Calculated properties

r²SCAN gives TiAu4 (space group I4/m) an a-axis length of 6.533 Å and a c of 3.971 Å. Measurements on TiAu4 (I4/m) find a = 6.46, c = 3.975 Å (D1a).
r²SCAN+rVV10 gives the (110) surface of Mg4Pd5Au (space group P4/mmm) (4.5 Å film) (remark: doubtful) a DOS within ~0.2 eV of E_F of 0.279 states/eV per atom.